Computed values

Ru36Al54O10 in the amorphous state, melt-quench model by r2SCAN on PBEsol geometries (remark: its elements have begun to separate, so it may depend on the cell's size; a learned potential made the glass) -> approximate fractional Ru character of the projected DOS at ε_F 93 %, approximate fractional Al character of the projected DOS at ε_F 6 %, approximate fractional O character of the projected DOS at ε_F 1 %
cubic W (Im-3m), randomly distributed Sb_W substitutional defects, defect-to-lattice-site ratio 3.0:100 by r2SCAN on PBEsol geometries -> approximate percentage of the projected density of states at E_F on W atoms 99 %, approximate percentage of the projected density of states at E_F on Sb atoms 1 %
Ta2N (P-3m1), randomly placed Cu atoms on Ta sites, 12.1 per 100 lattice sites, or 18% of the Ta sites by r2SCAN on PBEsol geometries -> approximate percentage of the projected density of states at E_F on Ta atoms 81 %, approximate percentage of the projected density of states at E_F on N atoms 8 %, approximate percentage of the projected density of states at E_F on Cu atoms 11 %
cubic Al (Fm-3m), randomly distributed Ar_Al substitutional defects, defect-to-lattice-site ratio 2.9:100 by r2SCAN on PBEsol geometries (remark: many defects may have changed form on relaxing) -> approximate percentage of the projected density of states at E_F on Al atoms 97 %, approximate percentage of the projected density of states at E_F on Ar atoms 3 %
cubic Ir (Fm-3m), randomly distributed Br_Ir substitutional defects, defect-to-lattice-site ratio 5.8:100 by r2SCAN on PBEsol geometries -> approximate percentage of the projected density of states at E_F on Ir atoms 98 %, approximate percentage of the projected density of states at E_F on Br atoms 2 %
NiSi (Pnma), randomly placed Co atoms on Ni sites, 12.0 per 100 lattice sites, or 24% of the Ni sites by r2SCAN on PBEsol geometries -> approximate percentage of the projected density of states at E_F on Ni atoms 55 %, approximate percentage of the projected density of states at E_F on Si atoms 15 %, approximate percentage of the projected density of states at E_F on Co atoms 30 %
cubic NiAl (Pm-3m), randomly distributed F_Ni substitutional defects, concentration 6% on the nickel sublattice, 2.8 per 100 sites overall by r2SCAN on PBEsol geometries (remark: many defects may have changed form on relaxing) -> approximate percentage of the projected density of states at E_F on Ni atoms 90 %, approximate percentage of the projected density of states at E_F on Al atoms 9 %, approximate percentage of the projected density of states at E_F on F atoms 1 %
Ru72Mo18N10 in the amorphous state, melt-quench model by r2SCAN on PBEsol geometries (remark: a learned potential made the glass) -> approximate fractional Ru character of the projected DOS at ε_F 83 %, approximate fractional Mo character of the projected DOS at ε_F 15 %, approximate fractional N character of the projected DOS at ε_F 1 %